DFT results

| Crystal | Symmetry | Case | Theory | Remark | Result |
|---|---|---|---|---|---|
| Cu1 S7 Sn1 Y3 | P6₃ | - | mBEEF | doubtful: it includes the strain energy of another functional's geometry | energy of formation -1.59 eV/atom |
| Ga1 O1 Ti2 | R3m | - | HSE06 | - | density of states within about 0.2 eV of the Fermi level 0.520 states/eV per atom; mean Fermi velocity 2.788 10⁵ m/s |
| Ag1 Rb1 Te1 | P6₃/mmc | - | r2SCANh | - | calculated smallest direct gap 1.339 eV |
| Al2 As3 B1 | I4̄m2 | at the lattice parameters of Al₂BP₃ | HSE06 | - | calculated band gap 1.23 eV |
| Au1 Br2 Rb3 | I4/mmm | - | PET-OMat-S (machine-learned potential) | - | elastic constant C44 3.53 GPa; Poisson's ratio (Hill average) 0.272; longitudinal speed of sound in a polycrystal 2.132 km/s; transverse speed of sound in a polycrystal 1.194 km/s; elastic Debye temperature 112.1 K |
| Al1 O6 Sc2 Y1 | R3̄ | - | DD-r2SCANH | - | calculated band gap 7.08 eV |
| ordered Rb₀.₅K₀.₅AgSe | P4mm | - | HSE06 | doubtful: it includes the strain energy of another functional's geometry | energy of formation -0.76 eV/atom |
| Pt4PdAu | P2/m | - | LDA | - | calculated band gap 0.00 eV |
| ordered Zr₀.₅Hf₀.₅Ru | P4/mmm | - | PBEsol | - | volume 16.7 Å³/atom |
| Ag1 Au3 Pd6 Sb2 | Cm | - | LDA | - | calculated band gap 0.00 eV |
| Br2 Cl4 K2 Mn1 | I4/mmm | +1.2% (001) biaxial strain | HSE06 | - | lowest optical phonon at the zone centre (negative if imaginary) -30.02 cm⁻¹ |
| Ge1 O4 Ti1 | I4̄m2 | - | LDA | - | volume 10.8 Å³/atom |
| Co1 I6 Sr2 | C2/m | - | r2SCAN+rVV10 | - | density 5.148 g/cm³; mean distance to the nearest neighbour 2.983 Å; lattice constant a 13.99 Å; lattice constant b 4.438 Å; lattice constant c 10.35 Å; β of the conventional cell 92.62 ° |
| As1 Ge1 Ni5 | P4/mmm | - | PBEsol+DMFT | - | largest lasting moment of a d shell in the paramagnet 0.061 μB; largest instantaneous moment of a d shell 0.996 μB; mass enhancement of the quasiparticles 1.367 |
| Pd1 Rh1 | P3̄m1 | - | HSE06 | - | density of states within about 0.2 eV of the Fermi level 0.969 states/eV per atom; mean Fermi velocity 4.088 10⁵ m/s |
| Co2 Hf1 Si2 | I4/mmm | under biaxial strain of +1.5% in the (100) plane, other dimensions fixed | r2SCAN | - | mean distance to the nearest neighbour 2.364 Å; shortest distance from Co to its first shell of neighbours 2.234 Å; longest distance from Co to its first shell of neighbours 2.244 Å |